Calculated properties

HSE06 on r²SCAN geometries run on amorphous InGaZnO4 of low density (5.53 g/cm³), O atom (bonded to 2 In and 1 Zn; 3.47 Å from the defect) at an O vacancy (charge +2; the missing O was bonded to 3 In; nearest metals In at 2.3 Å, In at 2.4 Å, In at 3.0 Å, Ga at 3.5 Å and In at 3.6 Å) (remark: such values missed their lab check; a learned potential made the glass; includes a lasting rearrangement of the glass) finished: C_Q(¹⁷O) = 6.12 MHz